Calculated properties

Calculations on LaCo2Zn5 (010) (Immm, orthorhombic) (10.8 Å thick) with DFT-r2SCAN yield an average nearest-neighbor distance ⟨dNN⟩ of 2.461 Å, a slab thickness between the outermost nuclei of 9.640 Å and a shortest interatomic distance of 2.347 Å.